formula & symmetry & case & functional & work function [eV] \\
\hline
OsIr3 & Pm-3m & (221) surface & r²SCAN & 5.12 \\
Ga₂CuLa & Cmmm & (101) face & r²SCAN & 3.51 \\
Zr6CuO & P-1 & (121) surface & r²SCAN & 3.76 \\
Pt₂K & Fd-3m & (331) face & r²SCAN & 3.12 \\